Simulation summary

| compound | space group | theory | formation energy [eV atom⁻¹] |
|---|---|---|---|
| Ba$_3$AsI$_3$ | No. 47 | r2SCAN | -1.9 |
| Ca$_3$PtO | No. 221 | PBE | -1.5 |
| NbSe$_2$Cl$_2$ | No. 12 | r2SCAN | -1.1 |
| CoAlCrS$_4$ | No. 74 | r2SCAN | -1.0 |
| Sc$_6$MnBi$_2$ | No. 189 | r2SCAN | -0.5 |
| Cl3Cs2I3Pd | R3m, no. 160 | HSEsol | -1.1 |
| Hf$_2$N$_2$S | No. 194 | r2SCAN | -2.0 |
| Pd$_5$Au$_2$Tl | No. 123 | r2SCAN | -0.2 |